DFT results

GeSi3 (space group Cmme) by HISS -> computed energy band gap 0.93 eV
monoclinic AgAlTe₃Zn (space group Cm) by r²SCAN0 -> computed energy band gap 2.43 eV
orthorhombic AlAsO₄ (space group Cmmm) by OFR2 -> computed energy band gap 1.49 eV
monoclinic As₂Co₂O₇ (space group C2/m), P = 15 GPa by mBJ -> computed energy band gap 3.79 eV
orthorhombic B₄HfTa (space group Immm) by DFT-HSE06 -> computed energy band gap 0.00 eV
wurtzite MgSe (space group P6₃mc), biaxial ε_∥ = +2.4%, (10-10) plane by RS-DDH -> computed energy band gap 3.88 eV [experiment: unstrained MgSe (zinc blende, F-43m): band gap = 4.05 eV (300 K)]
trigonal CdMg₄O₆Zn (space group P-3m1), uniaxial strain ∥ [0001]: -0.8% by DFT-HSE06 -> computed energy band gap 3.93 eV
orthorhombic ScSn (space group Cmcm) by MGGAC -> computed energy band gap 0.00 eV
monoclinic AuIn₂Pd (space group Pm) by r²SCAN+SOC -> computed energy band gap 0.00 eV
triclinic O₉W₂Y₂ (space group P-1), in the La₂W₂O₉ lattice by r²SCANh -> computed energy band gap 4.19 eV
cubic InMg₇ (space group Fm-3m) by DFT-PBEsol -> computed energy band gap 0.00 eV
rhombohedral ordered NaMg₀.₅Hg₀.₅F₃ (space group R3), uniaxial strain ∥ [1-100]: +1% by GW (G0W0 from PBE) -> computed energy band gap 6.03 eV